First-principles data

tetragonal LiNiPdF6 in P4_2nm; r²SCAN+U; average atomic basin volume of lithium from Bader analysis: 3.0 Å3; average atomic basin volume of nickel from Bader analysis: 8.7 Å3; average atomic basin volume of palladium from Bader analysis: 12.3 Å3; average atomic basin volume of fluorine from Bader analysis: 12.9 Å3
monoclinic Cr2VTe6 in C2/m; r²SCAN+rVV10; number of electrons in occupied 5p states per Te atom: 4.3; occupied Te 5p band centre relative to E_F: -2.65 eV